Calculated properties

Q: What does DFT-r2SCAN give for the La-Au-Ga compound La5Au4Ga in P4/mmm, #123 (remark: metallic, and in good metals electrons carry most of the heat)?
A: The bulk over shear modulus is 3.26, the longitudinal sound speed is 3.16 km/s, the transverse sound speed is 1.47 km/s, the mean sound speed is 1.66 km/s, the Debye temperature is 165 K and the minimum lattice thermal conductivity is 0.38 W/(m K).

Task: estimate the r2SCAN+U+rVV10 result for Bi3Mn4O12(NO3) in P312.
Answer: mean electron mass 6.80 m_e